inverse perovskite TlCa3N
functional: r2SCAN meta-GGA
C11: 94.2 GPa
C12: 32.5 GPa
C44: 43.7 GPa

MgNbNi2Sn2 (R3m)
functional: r2SCAN meta-GGA
C11: 182 GPa
C12: 82.8 GPa
C13: 81.2 GPa
C33: 175 GPa
C44: 66.2 GPa
C14: 1.8 GPa

monoclinic Ca-Mg-Ga compound Ca8Mg2Ga (C2/m, No. 12)
functional: r2SCAN meta-GGA
C46: 2.4 GPa

AgTeS (P1)
functional: r2SCAN+rVV10
C24: -5.9 GPa
C25: 5.6 GPa
C26: 11.9 GPa
C34: -5.7 GPa
C35: 4.8 GPa
C36: 6.3 GPa